According to RPBE//r²SCAN+rVV10, the reaction MoOF4 → MoOF3* + F* on bare W(110) (1.13 nm² cell) (remark: not checked against measurements; other bonds change too) has a reaction energy (from the separated reactants to the adsorbed products) of -2.75 eV.
At the a mean-field microkinetic model on r²SCAN+rVV10//rev-vdW-DF2 (worse than guessing on published processes) level, thermal atomic layer deposition of Ru on Ru(10-15) from RuO₄ and CH₃OH, with RuO₄ dosed first (doses: 10 Pa for 2 s then 100 Pa for 10 s, with 5 s purges) (remark: this model missed its lab check; every site acts as a step edge in the model; no growth of Ru; that may be false, as this functional puts deposition too far uphill) shows a net Ru growth per cycle (100 °C) of 0.00 atoms/nm².
According to BEEF-vdW on rescaled rev-vdW-DF2 geometries, F in place of one Ti atom 0.8 Å below the Si/Ti-terminated TiSi(210) surface (axes b < c < a, F relaxes off the site) (remark: the same calculation in rev-vdW-DF2 missed its lab check on pure metals; metastable, as the impurity lies lower away from the site) has a substitution energy (F taken from gaseous HF minus ½ H2, Ti returned to solid Ti) of 2.23 eV and a segregation energy (from the like site 5.1 Å deep, negative if this site is favored) of -1.89 eV.
According to transition-state theory on ωB97M-V//r²SCAN+rVV10, the reaction O-H* + HfCp2Cl2 → O-Hf(C5H5)Cl2* + CpH (HfCp2Cl2 = dichlorobis(cyclopentadienyl)hafnium) on a-SiO₂ with an OH site density of 4.1 sites/nm² (1.45 nm² cell, gas at 10 Pa) (remark: r2SCAN+rVV10 missed its lab check on sticking probabilities; a higher saddle may lie on the way; one patch of a glass that a learned potential made; the adsorbed and transition states count from slightly different forms of the surface; the slab has a lower form; with estimated vibrations) has a log10 of the rate constant of the reaction from the adsorbed state in s⁻¹ (250 °C) of -2.6.
At the r²SCAN+rVV10 level, a Hf atom (in HfI3; bonded to 3 I, and to 3 O of the surface) of reacted HfI4 (split into HfI3 (on Al and O) and I (on Al)) on bare α-Al₂O₃ (0001) substrate (coverage 0.73 per nm²) (remark: other products may be lower) shows a shortest bond length Hf-I of 2.90 Å, a longest bond length Hf-I of 2.91 Å, a shortest bond length Hf-O (to the surface) of 2.03 Å, a longest bond length Hf-O (to the surface) of 2.04 Å and a height above the adsorbate-free surface's top heavy atom of 1.4 Å.
According to r²SCAN with spin–orbit coupling, V2AlC MAX phase in P63/mmc (remark: not checked against measurements) has a ballistic conductance per area (across the (0001) plane) of 0.323 ×10¹⁵ S/m², a ballistic conductance per area (across the (10-10) plane) of 0.758 ×10¹⁵ S/m², a ballistic conductance per area (across the (11-20) plane) of 0.756 ×10¹⁵ S/m², a ballistic conductance per area (across the (10-11) plane) of 0.748 ×10¹⁵ S/m² and a ballistic conductance per area (mean over all planes) of 0.645 ×10¹⁵ S/m².
At the r²SCAN+rVV10 level, the etch step SOCl2(g) → Cl (on 1 Mg) + SOCl (on 2 Mg and 1 O) (SOCl2 breaking its S-Cl bond) on clean MgO(100) surface (1.41 nm² cell) shows a change in the cell's outward dipole (with the products adsorbed, from the surface before the step) of -0.93 e Å.
According to PBE0-D3(BJ), the gas-phase reaction Ti(iBu)(NMe2)3 → Ti(NMe2)3 + iBu has a bond dissociation enthalpy at 298 K of 247.3 kJ/mol and a reaction entropy at 298 K and 1 bar of 201 J/(mol K).
At the a collision-limit estimate on ωB97M(2)//PBE0-D3(BJ) level, the gas-phase reaction [In(OEt)3]2 → 2 In(OEt)3 (remark: not checked against measurements) shows a log10 of an upper bound on the high-pressure rate constant in s⁻¹ (200 °C) of -4.7, a log10 of an upper bound on the high-pressure rate constant in s⁻¹ (300 °C) of -0.2 and a log10 of an upper bound on the high-pressure rate constant in s⁻¹ (400 °C) of 2.9.
According to PBE0-D3(BJ)//ωB97X-D3(BJ), the gas-phase dissociative ionization e⁻ + In(hmds) → In⁺ + hmds + 2 e⁻ (hmds: bis(trimethylsilyl)amido) (remark: not checked against measurements) has a thermochemical threshold energy at 0 K of 9.22 eV.
At the DD-RSH-CAM level, Ni substituting for Al in InAl₇N₈ in Cm (an ordered alloy, on the 2a site with 4 N neighbours at a mean 1.91 Å) (remark: this method missed its lab check on levels) shows an emission width at 300 K (electron capture at charge 0) of 0.65 eV.
At the HSE06 (relaxed in HSE06) level, substitutional F on the O site in amorphous In-Zn-O (In:Zn = 1:5) (at an O site originally bonded to Zn at 1.96 Å, Zn at 1.99 Å, Zn at 2.01 Å, Zn at 2.09 Å) (remark: a learned potential made the glass; not checked against measurements; one site in one model; includes a lasting rearrangement of the glass) shows a transition level below conduction band (+1/-1) of -0.98 eV.